compound	symmetry	system	theory	remark	result
amorphous gallium zinc oxide with an atomic Ga:Zn ratio of 1:1	-	O atom (neighbours Ga at 1.81 Å (which has 4 O), Ga at 1.82 Å (4 O), Zn at 2.10 Å (4 O); 2.58 Å from the defect) at interstitial H (charge -1; as H on metal; nearest metals Zn at 1.7 Å, Zn at 1.7 Å, Ga at 3.1 Å, Ga at 3.2 Å and Ga at 3.4 Å)	r2SCAN ΔSCF	not checked against measurements; a learned potential made the glass; usually not the lowest form at this charge; without the cell's charged background, about 0.2 eV higher per unit of positive charge	ΔBE(O 1s) relative to the O mean in the defect-free film -0.28 eV
amorphous indium zinc oxide with an atomic In:Zn ratio of 1:2	-	O atom (neighbours Zn at 1.88 Å (which has 4 O), In at 2.10 Å (5 O), In at 2.13 Å (5 O)), pristine structure from quench run 4	HSE06 ΔSCF on r2SCAN geometries	not checked against measurements; a learned potential made the glass	ΔBE(O 1s) relative to the O mean in the defect-free film 0.09 eV
monoclinic ZrO2	-	Mg–Si defect pair (Mg(Zr)–Si(Zr)), charge -2, atom: O with 1 Si at 1.64 Å, 1 Mg at 2.01 Å and 1 Zr at 2.07 Å, 1.6 Å from the defect	PBEsol ΔSCF on r2SCAN geometries	such values missed their lab check	O 1s XPS chemical shift vs. the equivalent site in the defect-free crystal 0.31 eV; O 1s XPS chemical shift vs. the mean of all oxygen sites in the defect-free crystal 0.08 eV
amorphous HfO2/amorphous InGa3Zn2O8 heterostructure	-	O atom (bonded to 3 Hf at 2.07 to 2.20 Å and 1 In at 2.45 Å; 2.5 Å from the defect's centre; 0.6 Å into the amorphous HfO2 from the interface) at an O vacancy (charge 0; 2.0 Å into the amorphous HfO2 from the interface) in a stack	r2SCAN ΔSCF on HSE06 geometries	atoms' shifts narrowly missed their lab check; one small model of the interface; this charge may be bound only by the small cell	ΔEB(O 1s) referenced to the average line position inside the a-HfO2 layer without the defect 0.69 eV
cubic Y2O3	Ia-3	Al–vacancy defect pair (Al(Y)–v(Y)), charge -3, on the Y site with 6 O at 2.28 Å and the Y site with 6 O at 2.25 to 2.33 Å, atom: O with 3 Y at 2.14 to 2.25 Å, 2.6 Å from the defect	r2SCAN ΔSCF	such values missed their lab check	O 1s core-level binding energy shift from the defect-free crystal -1.46 eV; initial-state component of the oxygen 1s XPS chemical shift, referenced to the defect-free host -1.46 eV; screening contribution to the O 1s binding-energy shift with respect to the pristine crystal 0.00 eV
TiN(001)/m-HfO2(010)/TiN(001) stack with 3.7 extra O atoms per nm²	-	O atom (bonded to 1 Si at 1.69 Å and 3 Hf at 2.22 to 2.46 Å; bonded to the added Si; 4.3 Å into the monoclinic HfO2(010) from the electrode's outer plane) at Si on Hf's site (3.6 Å into the monoclinic HfO2(010) from the electrode's outer plane) in a stack	PBEsol ΔSCF on r2SCAN geometries	atoms' shifts narrowly missed their lab check; one small model of the interface; includes a wider rearrangement of the stack	O 1s BE shift vs. the same atom without the defect 0.95 eV; initial-state O 1s binding energy shift relative to the same atom in the defect-free structure 0.51 eV; final-state (screening) contribution to the O 1s binding energy shift relative to the same atom in the defect-free structure 0.44 eV
amorphous SiO2/amorphous InGaZnO4 heterostructure	-	O atom (bonded to 1 H at 0.98 Å, 2 Zn at 2.04 to 2.06 Å and 1 In at 2.22 Å; bonded to the added H; 5.1 Å into the amorphous InGaZnO4 from the other interface) at an O vacancy with added 2 H (charge +4; 6.0 Å into the amorphous InGaZnO4 from the interface) in a stack	HSE06 ΔSCF	atoms' shifts narrowly missed their lab check; one small model of the interface; includes a wider rearrangement of the stack; an unsure alignment; the passivant doesn't stay bonded at the defect	O 1s BE shift vs. the same atom without the defect 2.47 eV
bixbyite Sc2O3	-	vacancy–H defect pair (v(Sc)–H(i)), charge 0, on the Sc site with 6 O at 2.08 to 2.16 Å, atom: O with 3 Sc at 2.01 to 2.04 Å, 2.4 Å from the defect	PBEsol ΔSCF on r2SCAN geometries	such values missed their lab check	O 1s core-level binding energy shift from the defect-free crystal -0.68 eV
amorphous Al2O3 on amorphous In3GaZn2O8	-	O atom (bonded to 2 Al at 1.82 to 1.91 Å, 1 In at 2.16 Å and 1 Zn at 2.18 Å; 2.5 Å from the defect's centre; 0.6 Å into the amorphous Al2O3 from the interface) at an O vacancy (charge +2; 0.4 Å into the amorphous Al2O3 from the interface) in a stack	PBEsol ΔSCF on HSE06 geometries	atoms' shifts narrowly missed their lab check; one small model of the interface; includes a wider rearrangement of the stack	ΔEB(O 1s) referenced to the average line position inside the a-Al2O3 layer without the defect 0.40 eV; initial-state contribution to the O 1s core-level shift relative to the mean line position inside defect-free amorphous Al2O3 1.19 eV; O 1s CLS, screening part (ref. mean line inside defect-free a-Al2O3) -0.79 eV
amorphous gallium zinc oxide with an atomic Ga:Zn ratio of 1:2	-	O atom (neighbours Ga at 1.82 Å (which has 4 O), Zn at 1.93 Å (4 O), Zn at 1.95 Å (4 O); 3.23 Å from the defect) at an O vacancy holding one H (charge -1; as H on metal; the missing O was bonded to 1 Ga and 2 Zn; nearest metals Zn at 1.4 Å, Ga at 1.6 Å, Zn at 2.3 Å, Zn at 3.2 Å and Zn at 3.3 Å)	LAK ΔSCF on r2SCAN geometries	not checked against measurements; a learned potential made the glass; metals trap two of the electrons, and in HSE06 such forms are almost never as stable as charge +1; without the cell's charged background, about 0.2 eV higher per unit of positive charge	ΔBE(O 1s) relative to the O mean in the defect-free film -0.16 eV
amorphous Al2O3 on β-Ga2O3(-201)	-	O atom (bonded to 3 Ga at 1.88 to 1.91 Å; 2.7 Å from the defect's centre; 1.0 Å into the β-Ga2O3 from the interface) at interstitial H (charge -1; 1.1 Å into the amorphous Al2O3 from the interface) in a stack	PBEsol ΔSCF on HSE06 geometries	atoms' shifts narrowly missed their lab check; one small model of the interface; the glass has partly ordered	total O 1s core-level shift referenced to the mean line of defect-free β-Ga2O3 -0.84 eV; initial-state part of the O 1s shift (relative to the mean line inside the β-Ga2O3 without the defect) -1.04 eV; final-state (screening) part of the O 1s shift (relative to the mean line inside the β-Ga2O3 without the defect) 0.20 eV
amorphous indium zinc oxide with an atomic In:Zn ratio of 2:1	-	O atom (neighbours Zn at 2.06 Å (which has 4 O), In at 2.17 Å (5 O), In at 2.18 Å (6 O), In at 2.18 Å (5 O); 3.25 Å from the defect) at an O vacancy (charge 0; the missing O was bonded to 3 In and 1 Zn; nearest metals In at 1.6 Å, Zn at 1.8 Å, In at 2.0 Å, In at 2.9 Å and In at 3.7 Å)	LAK ΔSCF on r2SCAN geometries	not checked against measurements; a learned potential made the glass; includes a lasting rearrangement of the glass	ΔBE(O 1s) relative to the O mean in the defect-free film 0.03 eV
amorphous In-Ga oxide (In:Ga = 3:1)	-	O atom (neighbours In at 2.08 Å (which has 5 O), In at 2.12 Å (5 O), In at 2.12 Å (5 O); 2.68 Å from the defect) at an O vacancy (charge +2; the missing O was bonded to 3 In; nearest metals In at 2.4 Å, In at 2.6 Å, In at 2.8 Å, In at 2.8 Å and Ga at 2.9 Å)	LAK ΔSCF on r2SCAN geometries	not checked against measurements; a learned potential made the glass; without the cell's charged background, about 0.2 eV higher per unit of positive charge	ΔBE(O 1s) relative to the O mean in the defect-free film 0.11 eV
amorphous gallium zinc oxide with an atomic Ga:Zn ratio of 2:1	-	O atom (neighbours Ga at 1.92 Å (which has 5 O), Ga at 1.94 Å (3 O), Zn at 2.02 Å (4 O), Zn at 2.08 Å (5 O); 2.94 Å from the defect) at an O vacancy holding two H (charge 0; as two H on metals; the missing O was bonded to 2 Ga and 2 Zn; nearest metals Ga at 2.2 Å, Ga at 2.4 Å, Zn at 2.5 Å, Zn at 2.6 Å and Ga at 3.6 Å)	r2SCAN ΔSCF	not checked against measurements; a learned potential made the glass	ΔBE(O 1s) relative to the O mean in the defect-free film -0.06 eV
amorphous In-Zn oxide (In:Zn = 5:1)	-	O atom (of those within 4 Å) whose 1s level changes most at an O vacancy (charge +2)	r2SCAN ΔSCF	not checked against measurements; a learned potential made the glass; without the cell's charged background, about 0.2 eV higher per unit of positive charge; some sites aren't minima in HSE06; some sites include a lasting rearrangement of the glass	mean shift in O 1s core-electron binding energy (ΔCEBE) across 34 sites, measured from the oxygen average in the defect-free film 0.33 eV; minimum ΔEB(O 1s) over 34 sites, referenced to the mean for O in the defect-free film -0.76 eV; maximum ΔEB(O 1s) over 34 sites, referenced to the mean for O in the defect-free film 1.04 eV; O 1s core-level binding energy shift relative to the O average in the defect-free film, averaged over the 4 sites bonded to 2 In and 1 Zn 0.04 eV; mean shift in O 1s core-electron binding energy (ΔCEBE) across the 7 sites whose first coordination shell is 3 In, measured from the O average in the defect-free film 0.16 eV; O 1s core-level binding energy shift relative to the O average in the defect-free film, averaged over the 8 sites bonded to 3 In and 1 Zn 0.44 eV
hydroxylated α-Al2O3(0001) (15.3 bridging OH/nm²)	-	surface O atom (bonded to 2 Al, and to Hf of the adsorbate; accepting an H bond from O; level with the adsorbate-free surface's top heavy atom) beside the adsorbed product of the step O-H* + HfI4 → O-HfI3* + HI, at a coverage of 0.73/nm²	HSE06 ΔSCF on r2SCAN+rVV10 geometries	its lab check passed, but had no case like this; the product may have lower forms	oxygen 1s core-electron binding energy shift (ΔCEBE) from the same level in the substrate -0.05 eV